DFT results

[r2SCAN with HSE06 band edges] YScO2(O2) (No. 8) (remark: only lower bounds): p-type Fermi-level pinning energy relative to the valence band maximum = 0.25 eV